DFT results

Within vdW-DF3-opt2, BaSr2Pd2 (100) [Cmc21, #36] (d_slab = 6.7 Å) is found to have a work function of 2.8 eV. Within BEEF-vdW, WPtCu (100) [P4/nmm, #129] (d_slab = 5.5 Å) is found to have a density of states within about 0.2 eV of the Fermi level of 0.638 states/eV per atom. Within r2SCAN, Pb4Si4Ge3C5 [Imm2, #44] is found to have an energy of formation of 0.6 eV per atom. A neutral Pd vacancy (V_{Pd}) (next to 9 Pd and 3 Rh) in RhPd4 [R-3m, #166] (supercell of 35 atoms, under palladium-rich conditions) was studied in r²SCAN+SOC (remark: doubtful: it includes the strain energy of another functional's geometry), where its defect formation energy equals 1.2 eV. A film with its surfaces parallel to the (001) planes of CaPtH4 (ca. 10 Å thick, in the ordered crystal's own setting, outermost H sites occupied by F) was studied in HSE12, where its electron affinity equals 2.8 eV. Within CAM-B3LYP, ordered Al0.2In0.8As0.4Sb0.6 [Cm, #8] is found to have a computed band gap of 2.9 eV. Neutral Ga on the Al site (Ga_{Al}) (site 2 of 6) in ordered Sc0.125Ga0.125Al0.75N [Pm, #6] (32-atom supercell, elemental reference states) was studied in PBEsol, where its defect formation energy equals 1.8 eV. MgBeCd2Te4 (010) [Cm, #8] (d_slab = 4.4 Å) was studied in HSE06, where its ionization potential equals 6.1 eV.